DFT results

* MgCu2SiTe4 (space group No. 7): HSE06 with spin-orbit coupling difference between the direct and fundamental band gaps (HSE06+SOC) 0.20 eV, SOC-induced band gap narrowing (HSE06) 0.22 eV